Within harmonic transition-state theory on rev-vdW-DF2, the reaction SiI* + H* → HI* + Si* on Si-terminated TiSi(210) (axes b < c < a) (remark: this method missed its lab check on barriers; the saddle is only one stage's, and another may be higher; DFT didn't follow the whole path) is found to have a 200 °C forward rate constant per site at unit coverages, log10(k/s⁻¹) of -4.8, a 300 °C forward rate constant per site at unit coverages, log10(k/s⁻¹) of -1.7, a 400 °C forward rate constant per site at unit coverages, log10(k/s⁻¹) of 0.6 and a log10 k$_b$ (s⁻¹ per site, unit coverages) at 300 °C of 6.0.
An O atom (bonded to 3 In and 1 Zn at 1.90 to 2.21 Å) in amorphous In-Zn oxide (In:Zn = 1:1) (defect-free, quenched sample 4) was studied in r²SCAN with semicore states (remark: such values missed their lab check; a learned potential made the glass), where its ¹⁷O quadrupole coupling constant (C_Q) equals -1.58 MHz.
the aqueous cleavage of the Si-O bond of Si(CH3)3-OSi(OH)3 (a cluster model of a silylated oxide or low-k film) by HF (3 additional explicit water molecules, 1 M etchant, associative mechanism) was studied in ωB97M-V/C-PCM//B3LYP-D4 (remark: this method missed its lab check), where its relative Gibbs energy of the pre-reactive complex (25 °C, separated reactants as zero) equals 21.7 kJ mol⁻¹, its free energy ΔG of the reaction intermediate referenced to infinitely separated reactants (adduct, 25 °C) equals 130.1 kJ mol⁻¹ and its ΔG of the product complex vs. separated reactants (25 °C) equals 19.6 kJ mol⁻¹.
Within r2SCAN meta-GGA, an O atom (neighbours Zn at 2.03 Å (which has 4 O), In at 2.10 Å (5 O), In at 2.13 Å (6 O), Zn at 2.19 Å (5 O); H at 2.18 Å; 2.18 Å from the defect) at interstitial H (charge 0; as H on metal; nearest metals Zn at 1.9 Å, Zn at 2.8 Å, Zn at 3.0 Å, In at 3.0 Å and In at 3.1 Å) in a-InZnO (In:Zn = 5:1) (remark: a learned potential made the glass; this form is never the stable one in HSE06) is found to have a s-orbital spin population in the atom's PAW sphere of 0.009 electrons and a n$_p$↑ − n$_p$↓ within the atomic PAW sphere of 0.115 electrons.